First-principles data

We ran DD-PBE0 on HSE06 geometries on Mg at the B position in hexagonal BN (at the measured lattice, charge +1, spin 1, about C3v symmetry, nucleus: N with 3 B at 1.44 to 1.45 Å, 2.42 Å from the atom with the most spin, mean of 6 alike) and found that its isotropic ¹⁴N hyperfine coupling a is 3.47 MHz, its axial ¹⁴N hyperfine coupling b (A∥ = a + 2b) is 1.13 MHz, its quadrupole coupling eQVzz/h of ¹⁴N is 0.20 MHz and its net spin on the atom (in its Voronoi cell) is 0.036 electrons.
We ran DD-PBE0 on HSE06 geometries on a complex of Ge at the Ga position and Cd at the Ga position in GaN (charge +1, spin 1/2, about C1 symmetry, nucleus: N with 3 Ga at 1.94 to 1.95 Å and 1 Cd at 2.27 Å, with the most spin) and found that its isotropic ¹⁴N hyperfine coupling a is 17.3 MHz, its axial ¹⁴N hyperfine coupling b (A∥ = a + 2b) is 24.3 MHz, its quadrupole coupling eQVzz/h of ¹⁴N is 3.21 MHz and its net spin on the atom (in its Voronoi cell) is 0.499 electrons.
When a complex of Hf at the Si position and C at the Si position in beta-Si₃N₄ (P6₃/m) (charge -1, spin 1/2, about Cs symmetry, nucleus: N with 3 Si at 1.73 to 1.75 Å, 3.84 Å from the atom with the most spin, mean of 2 alike) is calculated with PBEsol on HSE06 geometries, the isotropic ¹⁴N hyperfine coupling a is 8.12 MHz, the axial ¹⁴N hyperfine coupling b (A∥ = a + 2b) is 0.43 MHz, the quadrupole coupling eQVzz/h of ¹⁴N is -2.19 MHz and the net spin on the atom (in its Voronoi cell) is 0.012 electrons.
When a complex of a N vacancy and Sc at the Al position in AlN (charge +2, spin 1/2, about Cs symmetry, nucleus: N with 4 Al at 1.84 to 1.92 Å, 3.65 Å from the atom with the most spin, mean of 2 alike) is calculated with DD-PBE0 on HSE06 geometries, the isotropic ¹⁴N hyperfine coupling a is 6.95 MHz, the axial ¹⁴N hyperfine coupling b (A∥ = a + 2b) is 2.09 MHz, the quadrupole coupling eQVzz/h of ¹⁴N is 0.48 MHz and the net spin on the atom (in its Voronoi cell) is 0.039 electrons.